DFT results

CaCo₃V₄O₁₂ (Im3̄, #204), point defect Vac_V[0], 40-atom simulation cell | AM05 | electronic DOS in a window of about ±0.4 eV centered on the Fermi energy: 0.636 states/eV per atom
ScIn₂Hf₄N₇ (C2/m, #12), point defect V_Hf[0] (site 1 of 2), 28-atom simulation cell | DFT-PBEsol | electronic DOS in a window of about ±0.4 eV centered on the Fermi energy: 0.177 states/eV per atom
Nb3In (Pm-3n) | optB88-vdW | electronic DOS in a window of about ±0.4 eV centered on the Fermi energy: 1.341 states/eV per atom
VFeCo4B8 (C2/m) | DFT-PBEsol | electronic DOS in a window of about ±0.4 eV centered on the Fermi energy: 0.435 states/eV per atom | electron spin polarization in an energy window around E_F: 4.39 % | highest spin moment of any atom: 1.531 μ_B | ΔH_mix relative to FeCo₂B₄ (Immm) and VCo₂B₄ (Immm): 8.304 meV/atom
SrCa₂YSe₄ (P2/m, #10), point defect Ca_Y[0], 32-atom simulation cell | DFT-PBEsol | electronic DOS in a window of about ±0.4 eV centered on the Fermi energy: 0.228 states/eV per atom
LaTa4O12 (Im-3m), Sb substituting for Ta, 1 in 8 | DFT-PBEsol | electronic DOS in a window of about ±0.4 eV centered on the Fermi energy: 0.382 states/eV per atom
anti-NiAs-type niobium nitride, point defect F_N, F doping level: 12.5% | DFT-r2SCAN | electronic DOS in a window of about ±0.4 eV centered on the Fermi energy: 0.323 states/eV per atom
SrMg4Ga2 (Cmmm) | optB88-vdW | electronic DOS in a window of about ±0.4 eV centered on the Fermi energy: 0.405 states/eV per atom
Sc₃MnS₆ (R3, #146), point defect La_Sc (site 1 of 3), 1 out of 9 | DFT-PBEsol | electronic DOS in a window of about ±0.4 eV centered on the Fermi energy: 0.301 states/eV per atom | electron spin polarization in an energy window around E_F: 60.31 % | net spin magnetisation per cell: 12 μ_B | highest spin moment of any atom: 3.872 μ_B
La2AsSb (C2/m) | WC | electronic DOS in a window of about ±0.4 eV centered on the Fermi energy: 0.196 states/eV per atom
Y₃MoC₃ (Cmcm, #63), point defect V_Mo[0], 28-atom simulation cell | DFT (LDA) | electronic DOS in a window of about ±0.4 eV centered on the Fermi energy: 0.396 states/eV per atom
Ni2Zn3Ge (Fd-3m), Pt substituting for Ni, 1 in 8 | DFT-r2SCAN | electronic DOS in a window of about ±0.4 eV centered on the Fermi energy: 0.321 states/eV per atom
HfZrZn4 (F-43m), Ti substituting for Hf, 1 in 4 | r2SCAN+rVV10 | electronic DOS in a window of about ±0.4 eV centered on the Fermi energy: 0.442 states/eV per atom | electron spin polarization in an energy window around E_F: -8.63 % | net spin magnetisation per cell: 8.899 μ_B | highest spin moment of any atom: 1.502 μ_B
Zr10Si7 (P-31m), Sn substituting for Si (6-fold site), 1 in 21 | optB86b-vdW | electronic DOS in a window of about ±0.4 eV centered on the Fermi energy: 0.636 states/eV per atom
AgCuNiSn (R3̄m, #166), point defect V_Ni[0], 32-atom simulation cell | DFT (LDA) | electronic DOS in a window of about ±0.4 eV centered on the Fermi energy: 0.417 states/eV per atom
V₆RuCo (Pm3̄, #200) | LDA (VWN) | electronic DOS in a window of about ±0.4 eV centered on the Fermi energy: 0.952 states/eV per atom